With PBE, we obtain for a neutral Al-site vacancy in rhombohedral InAlSe3 [R3c] (30 atoms/cell) a mean outward NN displacement Δr around the defect of 0.052 Å and a maximum host-atom displacement Δr_max of 0.234 Å.
Calculations on the (110) surface plane of tetragonal niobium phosphide [I41md] (slab thickness = 5.9 Å) with PBEsol yield an electron work function of 3.88 eV.
Calculations on P-site As (3-fold site) in hexagonal MoNiP [P-62m] (16.7% As doping) with PW91 yield a density of states N(E) averaged over approximately EF ± 0.4 eV of 0.671 states/eV per atom.
Calculations on the (11-20) surface plane of rhombohedral GaAlN2 [R-3m] (slab thickness = 7.3 Å) with LDA (remark: doubtful: it includes the strain energy of another functional's geometry) yield a surface energy γ of 2.77 J m⁻².
Calculations on the (001) surface plane of tetragonal HfZrN2 [I41/amd] (slab thickness = 9.1 Å) with rev-vdW-DF2 yield a density of states N(E) averaged over approximately EF ± 0.2 eV of 0.416 states/eV per atom.
Calculations on Al substituting for Zn (site 3 of 4) in Mg3CdZn4S8 [Pm] (25% Al) with PBE yield a computed maximum bandgap in the neighbourhood of the Fermi energy of 1.967 eV and a computed HOMO-LUMO energy gap ΔEHL of 0.000 eV.
With PBEsol, we obtain for tetragonal Sc2CdS4 [I41/amd] a lattice parameter a of 7.549 Å and a c-axis length of 10.66 Å.
Calculations on a neutral Te-site vacancy in trigonal W2S2SeTe [P3m1] (24-atom simulation cell, with respect to the elemental phases) with rev-vdW-DF2 yield a defect formation enthalpy ΔHf of 1.64 eV.
With PBE+D3(BJ), we obtain for W2S3Se [P2/m] a volume per atom of 18.0 Å^3/atom.
Calculations on a sheet of PtO2 [P63mc] (2 layers) with PBE+D3(BJ) yield an electron affinity of 5.43 eV.
Calculations on the (110) surface plane of tetragonal CuPt [P4/mmm] (slab thickness = 9.8 Å) with PBE yield an average nearest-neighbor distance ⟨dNN⟩ of 2.649 Å, a separation of the film's two opposite outermost atomic planes of 7.754 Å and a minimum interatomic distance of 2.636 Å.
With r2SCAN, we obtain for rhombohedral Cd2Zn2TeSe3 [R3m] an average electron effective mass of 0.10 mₑ.
Calculations on the (110) surface of zircon-type LuPO4 [I41/amd] (9.6 Å film) with PBE yield an electron affinity of 2.81 eV.
With PBEsol, we obtain for NaAgCl2 [P4/mmm] a frequency of the lowest Γ-point optical mode (negative values denote imaginary frequencies) of 49.63 1/cm.
Calculations on a sheet of In2Sb2Te3Se3 with MACE-MPA-0 (machine-learned potential) yield a mixing energy relative to isostructural InSbTe3 and InSbSe3 sheets of 17.75 meV atom⁻¹.
Calculations on monoclinic Pt9AuHg2P2 [Cm] (closely spaced dopants) with r2SCAN yield a density of states N(E) averaged over approximately EF ± 0.4 eV of 0.319 states/eV per atom and a pair binding energy (negative = bound) of 0.428 eV.